Computed values

Task: estimate the rVV10 result for monoclinic ThHf₂O₃I₆ [No. 8].
Answer: mean electron effective mass 0.52 m_e

Q: What does DFT (PBEsol) give for orthorhombic ordered BeS₀.₂Te₀.₈ [No. 44]?
A: The mean electron effective mass is 0.37 m_e.

Task: estimate the PBEsol+D3 result for Ag2InBS4 [I-4].
Answer: mean electron effective mass 0.16 m_e

Q: What does DFT (PBEsol) give for monoclinic GaAl₃InPAs₄ [No. 8]?
A: The mean electron effective mass is 0.09 m_e.

Q: What does DFT (r2SCAN) give for triclinic ordered Si₁.₇₅Ge₁.₂₅P₄ [No. 1]?
A: The mean electron effective mass is 0.62 m_e.

Task: estimate the DFT (r2SCAN) result for triclinic Ti₂Sr₂Ba₂Te₃Se₅ [No. 1].
Answer: mean electron effective mass 2.08 m_e

Q: What does rVV10 give for Zn2Al2Se3Te2 [P-3m1]?
A: The mean electron effective mass is 0.29 m_e.

Task: estimate the SCAN+rVV10 result for tetragonal Al₂Se₅ [No. 87].
Answer: mean electron effective mass 0.68 m_e

Task: estimate the DFT (r2SCAN) result for monoclinic Sr₅BaSPo₃Te₂ [No. 8] (remark: doubtful).
Answer: mean electron effective mass 0.38 m_e

Q: What does DFT (PBEsol) give for Cs2N3I [P4/mbm]?
A: The mean electron effective mass is 0.62 m_e.

Q: What does GLLB-SC give for B4P2AsSb [Pmm2]?
A: The mean electron effective mass is 0.31 m_e.

Task: estimate the MVS result for tetragonal NbCsK₂O₄ [No. 82].
Answer: mean electron effective mass 0.60 m_e

Q: What does DFT (r2SCAN) give for monoclinic magnesium pyrovanadate (Mg₂V₂O₇) [No. 12] (remark: doubtful)?
A: The mean electron effective mass is 2.30 m_e.

Task: estimate the TASK result for rhombohedral Al₂YCNO [No. 166].
Answer: mean electron effective mass 0.37 m_e

Task: estimate the HSE12s result for tetragonal BiKF₄ [No. 141].
Answer: mean electron effective mass 1.09 m_e

Q: What does r2SCAN+rVV10 give for rhombohedral PbB₂HfSe₆ [No. 148]?
A: The mean electron effective mass is 0.37 m_e.

Q: What does DFT (r2SCAN) give for rhombohedral Zn₃CaBa₂O₃S₃ [No. 146]?
A: The mean electron effective mass is 0.27 m_e.

Q: What does OFR2 give for tetragonal MgAgRbCl₄ [No. 107]?
A: The mean electron effective mass is 0.55 m_e.

Q: What does DFT (r2SCAN) give for rhombohedral Sr₄N₂HCl [No. 166]?
A: The mean electron effective mass is 0.81 m_e.

Task: estimate the r2SCAN+rVV10 result for orthorhombic PtCa₂O₄ [No. 74].
Answer: mean electron effective mass 1.00 m_e

Q: What does DFT (LDA) give for cubic RhNaRb₂F₆ [No. 225] (lattice parameters set to K₂NaRhF₆ values)?
A: The mean electron effective mass is 1.75 m_e.

Q: What does DFT (r2SCAN) give for monoclinic GaAuSeS [No. 5]?
A: The mean electron effective mass is 0.63 m_e.

Task: estimate the DFT (r2SCAN) result for orthorhombic Pb₃S₂Se [No. 71] (remark: doubtful).
Answer: mean electron effective mass 0.17 m_e

Task: estimate the hybrid DFT (HSE06) result for Sn3Si11 [R3m].
Answer: mean electron effective mass 0.27 m_e